With HSE, we obtain for interstitial H in a-InGaZnO4 at a reduced density of 5.24 g/cm³ (168-atom supercell, sample 3) (remark: a learned potential made the glass; the activation energy is too high, to judge by measurements) a long-range E_m from the lowest-energy site in the +1 charge state of 1.25 eV.
With r²SCAN, we obtain for amorphous gallium zinc oxide (Ga:Zn = 1:1 in atomic ratio) with interstitial hydrogen (162-atom supercell, sample 8) (remark: a learned potential made the glass; the activation energy is too high, to judge by measurements) a long-range E_m from the lowest-energy site in the +1 charge state of 1.17 eV.
Calculations on V_O defect in amorphous Ga-Zn oxide, Ga/Zn = 5/1 (174-atom supercell, sample 8) with HSE06 (relaxed in HSE06) (remark: a learned potential made the glass; not checked against measurements) yield a long-range E_m from the lowest-energy site in the +2 charge state of 1.82 eV.
Calculations on interstitial H in amorphous In-Ga-Zn oxide (In:Ga:Zn = 2:3:1) (174-atom sample no. 3) with HISS (remark: a learned potential made the glass; the activation energy is too high, to judge by measurements; the highest saddle's energy is only estimated) yield a long-range E_m from the lowest-energy site in the +1 charge state of 1.35 eV.
With HISS, we obtain for interstitial H in amorphous In-Ga-Zn oxide (In:Ga:Zn = 1:2:1) (171-atom sample no. 1) (remark: a learned potential made the glass; the activation energy is too high, to judge by measurements) a long-range E_m from the lowest-energy site in the +1 charge state of 1.41 eV.
With HISS, we obtain for interstitial H in amorphous Ga-Zn oxide (Ga:Zn = 1:2) (156-atom sample no. 2) (remark: a learned potential made the glass; the activation energy is too high, to judge by measurements) a long-range E_m from the lowest-energy site in the +1 charge state of 1.70 eV.
With r²SCAN, we obtain for H interstitial defect in amorphous Ga2O3 (mean over samples) (remark: a learned potential made the glass; the activation energy is too high, to judge by measurements) a long-range E_m from the lowest-energy site in the +1 charge state of 1.35 eV.
Calculations on interstitial H in amorphous In-Ga-Zn oxide (In:Ga:Zn = 1:1:2) (162-atom sample no. 1) with DD-PBE0 (remark: a learned potential made the glass; the activation energy is too high, to judge by measurements) yield a long-range E_m from the lowest-energy site in the +1 charge state of 1.36 eV.
With DD-PBE0, we obtain for H_i in a-In-Ga-Zn-O (In:Ga:Zn = 5:1:3) (168-atom supercell, sample 1) (remark: a learned potential made the glass; the activation energy is too high, to judge by measurements) a long-range E_m from the lowest-energy site in the +1 charge state of 1.34 eV.
Calculations on V_O in amorphous In-Ga-Zn-O (In:Ga:Zn = 5:1:6 at. ratio) (162-atom supercell, sample 7) with DD-PBE0 (remark: a learned potential made the glass; not checked against measurements; the highest saddle's energy is only estimated; corrected for the glass's own relaxation) yield a long-range E_m from the lowest-energy site in the +2 charge state of 1.29 eV.
Calculations on H_i in a-In-Ga-Zn-O (In:Ga:Zn = 1:3:2) (168-atom supercell, sample 6) with HSE (remark: a learned potential made the glass; the activation energy is too high, to judge by measurements) yield a long-range E_m from the lowest-energy site in the +1 charge state of 1.23 eV.
With r²SCAN, we obtain for V_O defect in amorphous In-Ga oxide, In/Ga = 3/1 (180-atom supercell, sample 7) (remark: a learned potential made the glass; not checked against measurements) a long-range E_m from the lowest-energy site in the +2 charge state of 1.65 eV.
Calculations on V_O in amorphous In-Ga-Zn-O (In:Ga:Zn = 1:4:1 at. ratio) (174-atom supercell, sample 5) with HSE06 (relaxed in HSE06) (remark: a learned potential made the glass; not checked against measurements) yield a long-range E_m from the lowest-energy site in the +2 charge state of 1.59 eV.
Calculations on V_O in amorphous In-Ga-Zn-O (In:Ga:Zn = 2:1:1 at. ratio) (171-atom supercell, sample 3) with r²SCAN (remark: a learned potential made the glass; not checked against measurements) yield a long-range E_m from the lowest-energy site in the +2 charge state of 1.28 eV.
Calculations on H_i in a-In-Ga-Zn-O (In:Ga:Zn = 3:2:1) (174-atom supercell, sample 6) with HSE (remark: a learned potential made the glass; the activation energy is too high, to judge by measurements) yield a long-range E_m from the lowest-energy site in the +1 charge state of 1.41 eV.
Calculations on interstitial H in amorphous In-Ga oxide (In:Ga = 1:5) (mean over samples) with HSE (remark: a learned potential made the glass; the activation energy is too high, to judge by measurements) yield a long-range E_m from the lowest-energy site in the +1 charge state of 1.47 eV.
With HISS, we obtain for H_i in a-In-Ga-Zn-O (In:Ga:Zn = 1:3:6) (154-atom supercell, sample 7) (remark: a learned potential made the glass; the activation energy is too high, to judge by measurements) a long-range E_m from the lowest-energy site in the +1 charge state of 1.36 eV.
Calculations on H_i in a-In-Sn-Zn-O (In:Sn:Zn = 3:1:2) (145-atom supercell, sample 4) with HISS (remark: a learned potential made the glass; the activation energy is too high, to judge by measurements) yield a long-range E_m from the lowest-energy site in the +1 charge state of 1.15 eV.
With DD-PBE0, we obtain for amorphous indium zinc oxide (In:Zn = 1:3 in atomic ratio) with interstitial hydrogen (153-atom supercell, sample 1) (remark: a learned potential made the glass; the activation energy is too high, to judge by measurements) a long-range E_m from the lowest-energy site in the +1 charge state of 1.22 eV.
With HSE06 (relaxed in HSE06), we obtain for V_O in amorphous In-Ga-Zn-O (In:Ga:Zn = 3:1:1 at. ratio) (mean over samples) (remark: a learned potential made the glass; not checked against measurements) a long-range E_m from the lowest-energy site in the +2 charge state of 1.37 eV.
With HSE06 (relaxed in HSE06), we obtain for an O vacancy in amorphous In-Ga-Zn oxide (In:Ga:Zn = 4:2:3) (168-atom sample no. 2) (remark: a learned potential made the glass; not checked against measurements) a long-range E_m from the lowest-energy site in the +2 charge state of 1.29 eV.
Calculations on an O vacancy in amorphous Ga-Zn oxide (Ga:Zn = 2:1) (mean over samples) with r²SCAN (remark: a learned potential made the glass; not checked against measurements) yield a long-range E_m from the lowest-energy site in the +2 charge state of 1.56 eV.
With DD-PBE0, we obtain for H_i in a-In-Ga-Zn-O (In:Ga:Zn = 2:1:3) (162-atom supercell, sample 6) (remark: a learned potential made the glass; the activation energy is too high, to judge by measurements) a long-range E_m from the lowest-energy site in the +1 charge state of 1.51 eV.
Calculations on amorphous indium gallium oxide (In:Ga = 2:1 in atomic ratio) with interstitial hydrogen (180-atom supercell, sample 7) with DD-PBE0 (remark: a learned potential made the glass; the activation energy is too high, to judge by measurements) yield a long-range E_m from the lowest-energy site in the +1 charge state of 1.51 eV.